According to DFT (r2SCAN), ScAgCr₂O₈ [I4̄m2] (at p = 8 GPa) has a hole mass (harmonic mean over directions) of 1.834 m_e.

At the r2SCAN+D3(BJ) level, C₇H₆FN₃O₄S₂ [P1] (-1.2% (001) biaxial strain) (remark: doubtful: the cell isn't fully relaxed) shows a hole mass (harmonic mean over directions) of 5.381 m_e, an energy relative to the unstrained cell of 0.183 meV/atom and a mean in-plane stress, positive in tension of -0.358 GPa.

At the SCAN+rVV10 level, AuS₂Cl [C222₁] shows a hole mass (harmonic mean over directions) of 0.741 m_e.

According to optB88-vdW, Zn₄O₃S [I4̄2m] (uniaxial ε_[110] = +1.6%, ε⊥ = 0) has a hole mass (harmonic mean over directions) of 0.412 m_e.

At the DFT (r2SCAN) level, Sc2LiAgSe4 [Ima2] shows a hole mass (harmonic mean over directions) of 0.592 m_e.

According to rVV10, C₁₀H₄N₂S₂ [P1̄] (+0.5% (010) biaxial strain) has a hole mass (harmonic mean over directions) of 1.756 m_e, an energy relative to the unstrained cell of 0.038 meV/atom and a mean in-plane stress, positive in tension of 0.099 GPa.

At the PBEsol+D3(BJ) level, Ge₂N₂O [Imm2] (+2% (100) biaxial strain) shows a hole mass (harmonic mean over directions) of 1.303 m_e.

According to DFT (LDA), N [Immm] (at p = 6 GPa) (remark: doubtful) has a hole mass (harmonic mean over directions) of 2.827 m_e.

At the GLLB-SC level, CdB2O4 [I4/m] (-3.6% uniaxial strain along [001]) shows a hole mass (harmonic mean over directions) of 1.607 m_e.

According to GLLB-SC, Pb₂Cd₂SSe₃ [Cm] (at p = 1.5 GPa) has a hole mass (harmonic mean over directions) of 0.516 m_e.

At the DFT (r2SCAN) level, Na2AlBSe4 [I-4] shows a hole mass (harmonic mean over directions) of 0.533 m_e.

At the DFT-PBEsol level, Cu₂ZnHfS₄ [Pmn2₁] shows a hole mass (harmonic mean over directions) of 0.948 m_e.

According to HSE06+D3(BJ), C₂H₈N₄O₃ [P2₁/c] (at p = 1 GPa) (remark: doubtful) has a hole mass (harmonic mean over directions) of 5.136 m_e.

At the hybrid DFT (HSE06) level, Li₂BaSiO₄ [I4̄2m] (remark: doubtful) shows a hole mass (harmonic mean over directions) of 1.180 m_e.

At the TASK level, HgZn3S3Te [P3m1] shows a hole mass (harmonic mean over directions) of 0.338 m_e.

According to r2SCAN+rVV10, SnC₂N₂Te₂ [P1̄] has a hole mass (harmonic mean over directions) of 0.493 m_e.

At the r2SCAN+rVV10 level, orthorhombic KAlO₂ (-0.8% (001) biaxial strain) (remark: doubtful) shows a hole mass (harmonic mean over directions) of 3.363 m_e.

At the DFT (r2SCAN) level, TiSn₃S₆Se₂ [C2] shows a hole mass (harmonic mean over directions) of 0.606 m_e.

At the DFT (r2SCAN) level, MnCd₇SeTe₇ [Pmm2] shows a hole mass (harmonic mean over directions) of 0.215 m_e and a largest spin moment on one atom of 4.435 μB.

According to optB88-vdW, ZrMo₂Se₈ [P3̄m1] (remark: doubtful: the gap is so narrow that the bands may be inverted) has a hole mass (harmonic mean over directions) of 0.504 m_e.

At the DFT (r2SCAN) level, Tl2AgRhCl6 [Fm-3m] (remark: doubtful: two programs disagree under PBEsol) shows a hole mass (harmonic mean over directions) of 2.072 m_e.

At the DFT (r2SCAN) level, PbN₃I [P2₁/m] (remark: doubtful) shows a hole mass (harmonic mean over directions) of 0.689 m_e.

According to DFT-PBEsol, CdSnP₂ chalcopyrite (-1% (100) biaxial strain) has a hole mass (harmonic mean over directions) of 0.091 m_e, an energy relative to the unstrained cell of 1.423 meV/atom and a mean in-plane stress, positive in tension of -0.859 GPa.

According to rVV10, Al2Se5 [C2/m] (at 1.5 GPa) has a hole mass (harmonic mean over directions) of 0.812 m_e.